Simulation summary

| formula | system | method | remark | N 1s XPS binding-energy shift relative to N bonded to 2 C in gas-phase py [eV] | initial-state part of the N 1s shift (relative to N bonded to 2 C in gaseous pyridine) [eV] | final-state (screening) part of the N 1s shift (relative to N bonded to 2 C in gaseous pyridine) [eV] |
|---|---|---|---|---|---|---|
| HfO$_2$($\bar{1}$11) (monoclinic, hydroxylated, 2.3 terminal OH + 2.3 bridging OH + 2.3 H$_2$O per nm²) | N atom (bonded to 2 C, and to Hf of the surface) of intact adsorbed pyridine, coverage 0.76 per nm² | r2SCAN ΔSCF on r2SCAN+rVV10 geometries | not checked against measurements | 0.33 | 1.74 | -1.41 |